First-principles data

According to r2SCAN meta-GGA, Ag₃Ga₂AlS₆ in No. 82 has a hole mass (harmonic mean over directions) of 0.686 m_e. At the MVS level, PtAuB₂ in No. 22 shows a density of states within about 0.4 eV of the Fermi level of 0.269 states/eV per atom.